Simulation summary

We ran PBE0-D3(BJ) on the gas-phase reaction AlH3(NEtMe2) → AlH3 + NEtMe2 and found that its d$_{reactant}$(Al-N), leaving ligand is 2.060 Å, its total Wiberg-Mayer bond order to the leaving ligand is 0.42, its compliance-based force constant of the bond that breaks is 115 N/m, its sum of Bader atomic charges over the leaving ligand in the reactant is 0.00 e and its electronic bond dissociation energy without fragment relaxation is 171 kJ mol⁻¹.